Simulation summary

Q: What does PET-MAD-S 1.6+D3(BJ) (machine-learned potential) give for InTeF [No. 2]?
A: The G<sub>VRH</sub> is 10.60 GPa, the Young's modulus E in the Hill approximation is 26.82 GPa and the polycrystalline Poisson's ratio ν (Hill average) is 0.265.

Q: What does SevenNet-l3i5 (machine-learned potential) give for Cd6Co [R-3]?
A: The G<sub>VRH</sub> is 4.26 GPa, the Young's modulus E in the Hill approximation is 12.51 GPa, the elastic constant C<sub>11</sub> is 69.03 GPa, the elastic constant C<sub>12</sub> is 62.47 GPa, the elastic constant C<sub>13</sub> is 56.37 GPa and the elastic constant C<sub>33</sub> is 73.61 GPa.

Task: estimate the PBEsol+DMFT result for HfNbSnS<sub>6</sub> [No. 8].
Answer: maximum dynamically screened moment of a d shell in the paramagnetic state 0.194 μB, maximum short-time (τ = 0) d-shell moment 1.668 μB and quasiparticle mass enhancement 1/Z 1.107

Task: estimate the HSE06 result for BiAsO<sub>4</sub> [No. 141].
Answer: formation enthalpy -1.34 eV per atom
Experimentally, BiAsO4 (phase not stated) has a formation enthalpy of -795.21 kJ/mol (298.15 K).